Simulation summary

compound, case, functional, remark, binding energy (positive if bound) relative to a free F atom (charge +1 before and after) [eV]
V_O–F pair near the Al2O3/In0.5Ga0.5As(110) heterointerface, "on the amorphous Al2O3 side, 0.3 Å from interface 1 between Al2O3 and the top (110) face of In0.5Ga0.5As", r2SCAN, one site in one model; includes a wider rearrangement of the stack; the carrier is trapped on other atoms nearby; not checked against measurements, 4.83